DFT results

Within r2SCAN+rVV10//rev-vdW-DF2, HCl adsorbed on Mo(110) precovered with 8.0 Cl per nm² (1.12 nm² cell) (remark: the same calculation in rev-vdW-DF2 missed its lab check on clean surfaces) is found to have a chemisorption or physisorption energy (negative if bound) of -0.21 eV. Within RPBE//rev-vdW-DF2, SiClI3 adsorbed on Si-terminated hexagonal MoSi2(10-11) (remark: the same calculation in rev-vdW-DF2 missed its lab check) is found to have a chemisorption or physisorption energy (negative if bound) of 0.32 eV and an E_f (vs. HCl(g), SiH4(g), HI(g), H2(g)) of -2.08 eV. CH3CCC(CH3)O adsorbed on the Al-terminated RuAl(100) surface was studied in optB88-vdW//rev-vdW-DF2 (remark: the same calculation in rev-vdW-DF2 missed its lab check), where its chemisorption or physisorption energy (negative if bound) equals -3.07 eV and its ΔE_f (vs. CH4(g), H2O(g), H2(g)) equals 4.27 eV. O2 adsorbed on a bare GaAs(110) slab (adsorbed as the whole molecule, 0.74 per square nanometre) was studied in ωB97M-V//r2SCAN+rVV10 (remark: the same calculation in r2SCAN+rVV10 missed its lab check; a bond of the surface opens), where its E_slab+ads − E_slab − E_ads,free equals -1.02 eV.